Computed values

Task: estimate the SCAN+rVV10 result for monoclinic Bi2TeSeS (C2/m, monoclinic) (remark: doubtful: it includes the strain energy of another functional's geometry).
Answer: enthalpy of mixing ΔH$_{mix}$ from the C2/m end members Bi$_{2}$Te$_{2}$S and Bi$_{2}$Se$_{2}$S 2.736 meV/atom

Q: What does HLE17 give for the (10-10) surface of SrCa2O3 (P-3m1) (12.0 Å film)?
A: The ionisation energy is 3.63 eV.